formula & space group & theory & E$_{form}$ [eV/atom] \\
\hline
ErTi$_{2}$B$_{6}$ (erbium titanium boride) & P6/mmm, no. 191 & DFT-PBE & -0.9 \\
MgTeO$_{3}$·6H$_{2}$O & R3, no. 146 & r²SCAN+D3 & -1.3 \\